HgZnZr₂Sc₈ (space group I4/mmm, #139); HSE; electronic DOS in a window of about ±0.4 eV centered on the Fermi energy 0.962 states/eV per atom
BeMgSn2As4 (space group I-42m); r²SCAN; lattice parameter a 5.895 Å; cell length c 11.39 Å; ρ 4.787 g/cm^3; mean NN distance 2.403 Å